Computed values

According to PBEsol, the (010) face of orthorhombic TlCdSb (space group Pnma) (9.9 Å thin film) has a surface energy of 0.39 J/m2.
At the HSE06 level, the (010) surface of TiCoSi (space group P21/m) (7.3 Å film) (remark: doubtful: it includes the strain energy of another functional's geometry) shows a surface energy of 2.80 J/m2.
According to EAM (force field), the (10-10) face of trigonal Ag₇Cu₂ (space group P-3m1) (9.8 Å thin film) has a surface energy of 0.96 J/m2.
According to EAM (force field), the (001) face of orthorhombic PtAu₅Cu₆ (space group Immm) (5.9 Å thin film) has a surface energy of 1.29 J/m2.
According to r²SCAN+SOC, the (110) face of orthorhombic Sc₂Cu₂Sn (space group Cmmm) (11.9 Å thin film) has a surface energy of 1.56 J/m2.
At the PBEsol level, the (100) face of tetragonal Ta₄AlSi (space group I422) (12.4 Å thin film) shows a surface energy of 3.07 J/m2.
At the HSE06 level, the (110) face of tetragonal Hf₃Pd₅ (space group P4/mmm) (12.0 Å thin film) (remark: doubtful: it includes the strain energy of another functional's geometry) shows a surface energy of 1.62 J/m2.
At the HSE06 level, the (100) face of orthorhombic Ba₂MgAs₂ (space group Cmc2₁) (9.1 Å thin film) shows a surface energy of 0.77 J/m2.
At the r²SCAN+SOC level, the (110) face of tetragonal Ta₅W₄Cu (space group P4/mmm) (6.8 Å thin film) shows a surface energy of 3.00 J/m2.
At the HSE12s level, the (110) face of cubic Rb₂LaOsO₆ (space group Fm-3m) (9.0 Å thin film) (remark: doubtful: it includes the strain energy of another functional's geometry) shows a surface energy of 0.64 J/m2.
At the HSE06 level, the (010) face of monoclinic IrSb₂ (space group P2₁/c) (6.6 Å thin film) (remark: doubtful: it includes the strain energy of another functional's geometry) shows a surface energy of 1.19 J/m2.
At the MACE-MPA-0 (machine-learned potential) level, the (11-20) surface of Ta3WC3 (space group R3m) (7.7 Å film) shows a surface energy of 2.79 J/m2.
At the SevenNet-l3i5 (machine-learned potential) level, the (001) surface of rutile-type PdF2 (space group P42/mnm) (6.9 Å film) shows a surface energy of 0.47 J/m2.
According to HSE06, the (101) face of tetragonal NiAuIn₄ (space group P4/mmm) (14.6 Å thin film) (remark: doubtful: it includes the strain energy of another functional's geometry) has a surface energy of 0.81 J/m2.
According to r2SCAN, the (100) surface of SrLaNiO4 (space group I4mm) (7.6 Å film) has a surface energy of 1.21 J/m2.
According to HSE06, the (11-20) face of trigonal Ru₃RhPt₂ (space group P3m1) (6.8 Å thin film) (remark: doubtful: it includes the strain energy of another functional's geometry) has a surface energy of 2.89 J/m2.